First-principles data

Sn2Pt9Tm in P-3m1
functional: r²SCAN
bulk modulus: 215 GPa

Ta2Ti2Pd3O12 in C2/m
functional: r²SCAN+U
bulk modulus: 236 GPa

Pt2Co in P6_3/mmc
functional: r²SCAN
bulk modulus: 233 GPa

Mo2RbO6 in Cmmm
functional: r²SCAN
bulk modulus: 103 GPa

Ac2BaGeSe2 in Pmma
functional: r²SCAN+rVV10
bulk modulus: 51 GPa

V2TiC in Cmcm
functional: r²SCAN
bulk modulus: 226 GPa

OsW7C8 in P-6m2
functional: r²SCAN
bulk modulus: 408 GPa

Cs12H11FS6Se4Te in Pm
functional: r²SCAN+rVV10
bulk modulus: 16 GPa

La2BC in C2/m
functional: r²SCAN
bulk modulus: 34 GPa

ZnTi2Sb3 in P-4m2
functional: r²SCAN
bulk modulus: 94 GPa

AlGa2Pt2 in P3m1
functional: r²SCAN+rVV10
bulk modulus: 170 GPa

Zr5N2 in C2/c
functional: r²SCAN
bulk modulus: 153 GPa

AuHf8C4PBr7 in Cm
functional: r²SCAN
bulk modulus: 57 GPa

CsLi2Bi in P-3m1
functional: r²SCAN+rVV10
bulk modulus: 12 GPa

Al17ZnTiAs19 in P1
functional: r²SCAN+rVV10
bulk modulus: 77 GPa

Zr3YON3 in Pm-3m
functional: r²SCAN
bulk modulus: 227 GPa

Ni4MnPr in F-43m
functional: r²SCAN
bulk modulus: 133 GPa

NiZrSb in F-43m
functional: r²SCAN
bulk modulus: 133 GPa

Ba3Ta3O10 in C2/m
functional: r²SCAN
bulk modulus: 134 GPa

BaCoAl4 in Pmma
functional: r²SCAN
bulk modulus: 58 GPa

LaC9 in C2/m
functional: r²SCAN+rVV10
bulk modulus: 112 GPa

RuGaO4 in P2_1/c
functional: r²SCAN+rVV10
bulk modulus: 231 GPa

PtNi2Ba3O9 in Pnma
functional: r²SCAN+U
bulk modulus: 83 GPa

W3Zr2Si in P6_3/mmc
functional: r²SCAN
bulk modulus: 203 GPa

FeLa2NaO6 in P2_1/c
functional: r²SCAN+U
bulk modulus: 109 GPa

MgScTi2CN3 in P4/mmm
functional: r²SCAN
bulk modulus: 233 GPa

CoNi7Si8 in P-1
functional: r²SCAN
bulk modulus: 185 GPa

cubic inverse perovskite Ca3SiO
functional: PBEsol
bulk modulus: 66 GPa

Sc6SbSe3 in P21/m
functional: r²SCAN
bulk modulus: 70 GPa

Y2NaS3 in Immm
functional: r²SCAN
bulk modulus: 73 GPa

ScInO2 in R-3m
functional: r²SCAN
bulk modulus: 130 GPa

BiCa2Cs2Sb in Pmma
functional: r²SCAN+rVV10
bulk modulus: 19 GPa